Computed values

1. spinel cadmium indium selenide: r²SCAN mass per unit volume 5.84 g/cm3, E_hull (compound itself excluded from the hull) 19 meV atom⁻¹, E_coh 3.00 eV per atom [lab value: CdIn2Se4 (P-42m): density 5.54 g/cm³ (direct experimental density, not x-ray)]
2. CaMn2O4 in C2221: r2SCAN+U+rVV10 formation energy from the elements -2.5 eV per atom
3. TiMn2N in P4/mmm: r2SCAN+rVV10 formation energy from the elements -1.0 eV per atom
4. (S2IF2)(BF4) in P1: r2SCAN+D3 mass per unit volume 2.77 g/cm3